Simulation summary

Calculations on cubic Cs2KMoF6 (space group Fm-3m) with r2SCAN+U yield an enthalpy of formation of -3.04 eV per atom.

With DFT-r2SCAN, we obtain for monoclinic Tl2CrUS4 (space group P2/m) an enthalpy of formation of -1.07 eV per atom.

With DFT-r2SCAN, we obtain for CeZn3 (space group Pnma) an enthalpy of formation of -0.33 eV per atom.

With r2SCAN+U+rVV10, we obtain for monoclinic Ra2CuCl6 (space group P2_1/c) an enthalpy of formation of -2.17 eV per atom.

Calculations on Rb3CuMg2Cl9 (space group C2/m) with r2SCAN+rVV10 yield an enthalpy of formation of -1.99 eV per atom.

With DFT-r2SCAN, we obtain for triclinic Li3CuU2Se6 (space group P-1) an enthalpy of formation of -1.34 eV per atom.

With r2SCAN+rVV10, we obtain for triclinic Rb2Au2SnS4 (space group P-1) an enthalpy of formation of -0.80 eV per atom.

With r2SCAN+U, we obtain for triclinic V5W(PO4)6 (space group P1) an enthalpy of formation of -2.48 eV per atom.

Calculations on Ce3PdPt2Sn3 (space group P-62m) with DFT-r2SCAN yield an enthalpy of formation of -1.06 eV per atom.

Calculations on tetragonal InBi (space group P4/nmm) with r2SCAN+rVV10 yield an enthalpy of formation of -0.03 eV per atom.

Calculations on cubic YZn3Mn4O12 (space group Im-3) with r2SCAN+U yield an enthalpy of formation of -2.07 eV per atom.

Calculations on tetragonal ZrIr2In7 (space group I4/mmm) with DFT-r2SCAN yield an enthalpy of formation of -0.32 eV per atom.

Calculations on Ac2HgO4 (space group C2/m) with DFT-r2SCAN yield an enthalpy of formation of -2.78 eV per atom.

Calculations on triclinic Mg6InBi5 (space group P-1) with r2SCAN+rVV10 yield an enthalpy of formation of -0.14 eV per atom.

Calculations on monoclinic HfPN3 (space group C2/c) with DFT-r2SCAN yield an enthalpy of formation of -1.23 eV per atom.

Experimentally, MgZn (phase not stated) has a formation enthalpy of -17.6 kJ/mol. Calculations on orthorhombic MgZn (space group Pmma) with DFT-r2SCAN yield an enthalpy of formation of -0.08 eV per atom.